First-principles data

We ran MACE-MPA-0 (machine-learned potential) on Y2Ni3PCl (space group R3m, rhombohedral) (-1% uniaxial deformation along [0001]) (remark: doubtful: it relaxed to a cell whose proportions differ from the given one's by over 8%) and found that its cell volume per atom is 18 Å3/atom.